Calculated properties

At the r2SCAN+rVV10 level, polar orthorhombic (Pca21) Hf0.5Zr0.5O2 with V on 6.25% of the cation sites and N on 3.12% of the anion sites (stress-free, one quasi-random Hf15Zr15V2O62N2 cell) (remark: not checked against measurements) shows a mean electronic dielectric constant of 5.09.